| formula | space group | theory | remark | result |
|---|---|---|---|---|
| Li2MnIrO6 | C2 | r2SCAN+U | - | mean Bader charge (Li) 0.91 e; mean Bader charge (Mn) 2.00 e; mean Bader charge (Ir) 2.24 e; mean Bader charge (O) -1.01 e |
| Ta2FeCoIr2Zn2 | P-4m2, no. 115 | r2SCAN | - | log moment slope with log volume 2.86; hydrostatic bulk modulus 207 GPa |
| Co2FeF6 | P42/mnm, no. 136 | r2SCAN+U | - | field gradient Vzz (Co) -9.65 ×10²¹ V/m²; field gradient's asymmetry (Co) 0.08; quadrupole coupling size (Co) 98.0 MHz; highest NQR line (Co) 21.0 MHz; field gradient Vzz (Fe) 18.1 ×10²¹ V/m²; field gradient's asymmetry (Fe) 0.25 |
| CuNi(CN)4 | Cmcm | r2SCAN+rVV10 | - | elastic constant (C44) 0.6 GPa; elastic constant (C55) 1.9 GPa; elastic constant (C66) 13.4 GPa |
| CsPdRu2O8 | C2/m, no. 12 | r2SCAN shifted to the HSE06 gap | - | computed onset above band gap 0.05 eV; onset of direct absorption at 10 per μm 1.17 eV; direct absorption at 589 nm 47 per μm; efficiency of an ideal solar cell 0.5 μm thick by direct absorption 31.6 % |
| Ta5Co8 | R-3m | r2SCAN | - | states at Fermi level with spin-orbit coupling 0.57 per eV per atom; cohesive energy with spin-orbit coupling 5.80 eV/atom |
| V5Mn | Cmmm, no. 65 | r2SCAN | - | mean Bader basin volume (V) 12.6 Å³; mean Bader basin volume (Mn) 15.4 Å³ |
| YIr | Pnma, no. 62 | r2SCAN | - | colour CIELAB (L*) 80; colour CIELAB (a*) 1; colour CIELAB (b*) 0.00; colour CIELAB (C*) 1 |
| V6SnAs | Pm-3, no. 200 | r2SCAN | metallic, and in good metals electrons carry most of the heat | bulk over shear modulus 2.09; longitudinal sound speed 6.47 km/s; transverse sound speed 3.50 km/s; mean sound speed 3.90 km/s; Debye temperature 482 K; minimum lattice thermal conductivity 1.3 W/(m K) |
| GdPt2Si2 | P4/nmm | r2SCAN | - | elastic constant (C11) 244 GPa; elastic constant (C12) 91.1 GPa; elastic constant (C13) 144 GPa; elastic constant (C33) 246 GPa; elastic constant (C44) 71.2 GPa; elastic constant (C66) 14.0 GPa |
| FrNb(PO4)2 | C2/m, no. 12 | r2SCAN | - | mean electron mass 1.60 electron masses |
| Rb2TlAcF8 | P2/m, no. 10 | r2SCAN | - | computed least direct gap 3.92 eV; computed band gap with spin-orbit coupling 3.84 eV |
| ordered Rb0.5K1.5AgSb | Pm, no. 6 | r2SCAN+rVV10 | - | nearest neighbours (Ag–Sb) 2.69 Å; nearest neighbours (K–Sb) 3.55 Å; nearest neighbours (K–K) 3.60 Å; nearest neighbours (Rb–K) 3.62 Å |
| Ba4AsPO | Cmcm, no. 63 | r2SCAN+rVV10 | - | energy of formation -1.76 eV per atom |
| W3MnIr4 | I4/mmm, no. 139 | r2SCAN | - | field gradient Vzz (Mn) 4.22 ×10²¹ V/m²; field gradient's asymmetry (Mn) 0.11; quadrupole coupling size (Mn) 33.6 MHz; highest NQR line (Mn) 10.1 MHz |
| V4Rh4Ir5 | I4/m, no. 87 | r2SCAN | - | volume 13.7 Å³ per atom |
| CaY2Ni9 | R-3m | r2SCAN | - | magnetisation 0.16 T; spin polarisation at Fermi level -36 % |
| Cs2H2P2O7 | C2/c | r2SCAN | - | field gradient Vzz (Cs) 4.32 ×10²¹ V/m²; field gradient's asymmetry (Cs) 0.44; quadrupole coupling size (Cs) 0.358 MHz; highest NQR line (Cs) 0.075 MHz; field gradient Vzz (H) 2.05 ×10²¹ V/m²; field gradient's asymmetry (H) 0.17 |
| FeCo2Ga3 | P4/mmm, no. 123 | r2SCAN | - | shear modulus 80.8 GPa; Young's modulus 207 GPa; Poisson ratio 0.28; density 8.80 g/cm³; hydrostatic bulk modulus 154 GPa; universal anisotropy index 0.42 |
| RbAgThS3 | Cmcm, no. 63 | r2SCAN+rVV10 | - | nearest neighbours (Ag–S) 2.50 Å; nearest neighbours (Th–S) 2.81 Å; nearest neighbours (Rb–S) 3.32 Å |
| TiSbSe3 | Pnma, no. 62 | r2SCAN+rVV10 | - | states at the Fermi level 0.12 per eV per atom |
| LaMnIrGe2 | I-4m2, no. 119 | r2SCAN | - | states at the Fermi level per eV per atom of its element (La 5d) 0.48; states at the Fermi level per eV per atom of its element (La 4f) 0.070; states at the Fermi level per eV per atom of its element (Mn 3d) 0.39; states at the Fermi level per eV per atom of its element (Ir 5d) 0.49; states at the Fermi level per eV per atom of its element (Ge 4s) 0.020; states at the Fermi level per eV per atom of its element (Ge 4p) 0.20 |
| huntite-type terbium aluminum borate | - | HSE06 | 4f levels left out | computed band gap 7.43 eV |
| C13H13Cl2CuN3OS | P-1 | r2SCAN+rVV10 | - | electron density of states mass 8.5 m_e; effective density of conduction states at 300 K 6.2e+20 per cm³; distance to the next conduction band of its spin 0.00 eV; distance to the conduction bottom of the other spin 1.68 eV; hole mass 19 m_e; hole density of states mass 9.8 m_e |